r2SCAN predicts that SrMg3PbN4 [Cm] has a density of 5.341 g/cm³, a mean distance to the nearest neighbour of 2.150 Å, a lattice constant a of 12.14 Å, a lattice constant b of 3.498 Å, a lattice constant c of 8.603 Å and a β of the conventional cell of 133.9 °.
r2SCAN gives AgAuCu3In [P3m1] a density of 11.27 g/cm³, a mean distance to the nearest neighbour of 2.663 Å, a lattice constant a of 4.393 Å, a lattice constant c of 5.380 Å and a mean distance from the Ag site to its 14 nearest neighbours of 2.866 Å.
r2SCAN+D3(BJ) gives Pd4Te3SeBr8 [Cm] a density of 6.099 g/cm³, a mean distance to the nearest neighbour of 2.594 Å, a lattice constant a of 13.55 Å, a lattice constant b of 7.724 Å, a lattice constant c of 8.782 Å and a β of the conventional cell of 115.3 °.
r2SCAN+D3(BJ) gives ZrTi4S10 [P-3m1] a density of 3.380 g/cm³, a mean distance to the nearest neighbour of 2.448 Å, a lattice constant a of 3.464 Å, a lattice constant c of 28.53 Å and a mean distance from the S site to its 3 nearest neighbours of 2.448 Å.